ordered Ge₀.₅Sn₀.₅Te₀.₂₅S₀.₂₅Se₀.₅ in Cm
functional: SevenNet-0 (machine-learned potential)
remark: doubtful: it relaxed to a cell whose proportions differ from the given one's by over 8%
polycrystalline shear modulus in the Voigt-Reuss-Hill approximation: 7.58 GPa
isotropic Young's modulus in the Voigt–Reuss–Hill (VRH) scheme: 19.78 GPa
highest Γ-point phonon frequency of the simulation cell: 215.6 cm^-1
E_mix (ref. GeSnSSe and GeSnTeSe, both Cm): -2.076 meV atom⁻¹
VRH Poisson's ratio: 0.305
longitudinal sound velocity v_l (polycrystalline): 2.272 km s⁻¹

ordered Na₀.₅Li₀.₅CaAs₀.₅P₀.₅ in Pm, superlattice, 2/2 stacking
functional: PET-OMat-S (machine-learned potential)
polycrystalline shear modulus in the Voigt-Reuss-Hill approximation: 20.35 GPa
isotropic Young's modulus in the Voigt–Reuss–Hill (VRH) scheme: 51.45 GPa
VRH Poisson's ratio: 0.264
longitudinal sound velocity v_l (polycrystalline): 5.191 km s⁻¹
S-wave velocity of the polycrystalline material: 2.939 km s⁻¹
elastic Debye temperature θ_D: 331.2 K

Rb₂TlI₃ in Immm
functional: PET-OMat-S (machine-learned potential)
polycrystalline shear modulus in the Voigt-Reuss-Hill approximation: 4.89 GPa
isotropic Young's modulus in the Voigt–Reuss–Hill (VRH) scheme: 12.71 GPa
VRH Poisson's ratio: 0.299
longitudinal sound velocity v_l (polycrystalline): 2.018 km s⁻¹
S-wave velocity of the polycrystalline material: 1.081 km s⁻¹
elastic Debye temperature θ_D: 97.58 K

Pb₄AsSbBr₂ in P2/m
functional: DFT-PBEsol
polycrystalline shear modulus in the Voigt-Reuss-Hill approximation: 18.96 GPa
isotropic Young's modulus in the Voigt–Reuss–Hill (VRH) scheme: 49.04 GPa
VRH Poisson's ratio: 0.293
longitudinal sound velocity v_l (polycrystalline): 2.860 km s⁻¹
S-wave velocity of the polycrystalline material: 1.548 km s⁻¹
elastic Debye temperature θ_D: 163.6 K

Hf₂Ti₂N₃ in Imm2
functional: MACE-MPA-0 (machine-learned potential)
polycrystalline shear modulus in the Voigt-Reuss-Hill approximation: 134.0 GPa
isotropic Young's modulus in the Voigt–Reuss–Hill (VRH) scheme: 338.8 GPa
VRH Poisson's ratio: 0.264
longitudinal sound velocity v_l (polycrystalline): 6.588 km s⁻¹
S-wave velocity of the polycrystalline material: 3.732 km s⁻¹
elastic Debye temperature θ_D: 536.8 K

Pd2Zn3 in R-3m
functional: PET-MAD-S 1.6 (machine-learned potential)
polycrystalline shear modulus in the Voigt-Reuss-Hill approximation: 24.50 GPa
isotropic Young's modulus in the Voigt–Reuss–Hill (VRH) scheme: 68.75 GPa
C11: 208.9 GPa
C12: 94.41 GPa
C13: 71.08 GPa
C33: 180.8 GPa

Zr₂FeGe in P2₁/m
functional: SevenNet-0 (machine-learned potential)
polycrystalline shear modulus in the Voigt-Reuss-Hill approximation: 27.28 GPa
isotropic Young's modulus in the Voigt–Reuss–Hill (VRH) scheme: 76.41 GPa
VRH Poisson's ratio: 0.400
longitudinal sound velocity v_l (polycrystalline): 4.796 km s⁻¹
S-wave velocity of the polycrystalline material: 1.955 km s⁻¹
elastic Debye temperature θ_D: 251.0 K

ordered CsNa₁.₅Li₀.₅As in Pm
functional: PET-OMat-S (machine-learned potential)
polycrystalline shear modulus in the Voigt-Reuss-Hill approximation: 5.15 GPa
isotropic Young's modulus in the Voigt–Reuss–Hill (VRH) scheme: 13.69 GPa
VRH Poisson's ratio: 0.328
longitudinal sound velocity v_l (polycrystalline): 2.564 km s⁻¹
S-wave velocity of the polycrystalline material: 1.297 km s⁻¹
elastic Debye temperature θ_D: 134.6 K

ScAlTa₂O₈ in P2/m
functional: MACE-MPA-0 (machine-learned potential)
polycrystalline shear modulus in the Voigt-Reuss-Hill approximation: 102.0 GPa
isotropic Young's modulus in the Voigt–Reuss–Hill (VRH) scheme: 261.8 GPa
VRH Poisson's ratio: 0.283
longitudinal sound velocity v_l (polycrystalline): 7.019 km s⁻¹
S-wave velocity of the polycrystalline material: 3.863 km s⁻¹
elastic Debye temperature θ_D: 570.1 K

MgYCu3Ag in R3m
functional: PET-OMAD-S (machine-learned potential)
polycrystalline shear modulus in the Voigt-Reuss-Hill approximation: 42.61 GPa
isotropic Young's modulus in the Voigt–Reuss–Hill (VRH) scheme: 111.0 GPa
C11: 153.6 GPa
C12: 63.11 GPa
C13: 63.25 GPa
C33: 159.4 GPa

Cd2Si2Bi3Sb in C2
functional: SevenNet-l3i5 (machine-learned potential)
polycrystalline shear modulus in the Voigt-Reuss-Hill approximation: 6.71 GPa
isotropic Young's modulus in the Voigt–Reuss–Hill (VRH) scheme: 18.87 GPa
VRH Poisson's ratio: 0.407
longitudinal sound velocity v_l (polycrystalline): 2.623 km s⁻¹
S-wave velocity of the polycrystalline material: 1.040 km s⁻¹
elastic Debye temperature θ_D: 107.8 K

Li₂GeMoN₄ in I4̄
functional: DFT-PBEsol
polycrystalline shear modulus in the Voigt-Reuss-Hill approximation: 52.08 GPa
isotropic Young's modulus in the Voigt–Reuss–Hill (VRH) scheme: 130.3 GPa
C11: 129.3 GPa
C12: 43.61 GPa
C13: 74.98 GPa